Computed values

formula & symmetry & case & functional & formation energy [eV atom⁻¹] \\
\hline
K$_{3}$CoO$_{4}$ (potassium cobalt oxide) & I-42m & - & r2SCAN+rVV10 & -1.39 \\
Rb$_{2}$ZnO$_{2}$ (rubidium zinc oxide) & Ibam & - & r2SCAN & -1.42 \\
La$_{5}$B$_{2}$N$_{6}$ & C2/m & - & PBE & -1.31 \\
Mg$_{3}$ZnS$_{3}$Br$_{2}$ & R3m & no spin & r2SCAN+rVV10 & -1.45 \\
U$_{3}$HfSb$_{5}$ (uranium hafnium antimonide) & P6$_{3}$/mcm & - & PBE & -0.40 \\
LiNi$_{3}$ intermetallic & Pm-3m & - & r2SCAN & 0.07 \\
Sr$_{3}$NiCmO$_{6}$ & R-3c & - & r2SCAN & -2.69 \\
LaBiOS2 & P4/nmm & - & r2SCAN+rVV10 & -1.98 \\
Li$_{4}$ZrTiN$_{4}$ (lithium zirconium titanium nitride) & P2 & - & HSE06 & -1.16 \\
Y$_{2}$O$_{2}$BrCl & R3m & - & r2SCAN & -3.33 \\
ZnCoO$_{2}$ (zinc cobalt oxide) & Pmc2$_{1}$ & - & r2SCAN+U & -1.47 \\
LaGd2FeC & Pnma & - & PBE & 0.07 \\